Simulation summary

| compound | space group | system | functional | result |
|---|---|---|---|---|
| ZnAlPSe | R3m | +2.4% biaxial strain in the (0001) plane | PBEsol | min. optical phonon freq. at Γ (imag. as negative) 77.47 cm⁻¹ |
| CdAs2 | I4122 | - | BLYP+D3(BJ)-ATM | min. optical phonon freq. at Γ (imag. as negative) 42.30 cm⁻¹ |
| Na$_{3}$ClBr$_{2}$ | P$\bar{3}$m1 | - | PBEsol | min. optical phonon freq. at Γ (imag. as negative) 63.21 cm⁻¹; ε$_{∞}$ (isotropic average) 2.824; direction-averaged n(0) 1.681; signed birefringence (n$_{ε}$ − n$_{ω}$) -0.005 |
| ordered Ge$_{0.625}$Si$_{0.375}$ | Pm | +3.6% biaxial strain in the (001) plane | GFN1-xTB (tight binding) | min. optical phonon freq. at Γ (imag. as negative) 59.19 cm⁻¹ |